{"compound": "InGa3SeS3", "space_group": "P3m1", "system": "neutral In-on-Ga antisite (site 1 of 3), 32-atom cell, from the pure elements", "method": "PET-OMAD-S (machine-learned potential)", "remark": "doubtful: it includes the strain energy of another functional's geometry", "energy of formation [eV]": 0.29}